First-principles data

Calculations on the (101̄0) facet of ZrTaAlC (space group P6₃mc) (13.7 Å slab) with DFT-r2SCAN yield a calculated bandgap of 0.00 eV.

With DFT (LDA), we obtain for the (010) facet of CoCu₂Al₄ (space group Cm) (5.5 Å slab) a calculated bandgap of 0.00 eV.

Calculations on the (110) facet of MgSc₃Pd₂ (space group P4/mmm) (7.1 Å slab) with r2SCAN+D3(BJ)-ATM yield a calculated bandgap of 0.00 eV.

Calculations on Hf₂N (space group Pnnm) with BEEF-vdW yield a calculated bandgap of 0.00 eV.

With B3PW91, we obtain for BaScCuTe3 (space group Cmcm) a calculated bandgap of 1.29 eV.

Calculations on CsTl₂NbTeSe₃ (space group Cm) with DFT-r2SCAN yield a calculated bandgap of 1.77 eV.

Calculations on a 2D sheet of Mo₄ReS₈Se₂ (space group Cm) (2-layer-thick film) with HSE06+D3(BJ) yield a calculated bandgap of 0.00 eV.

With rev-vdW-DF2, we obtain for a sheet of W2Mo3S4Se6 (space group Cm) (2 layers) a calculated bandgap of 1.20 eV.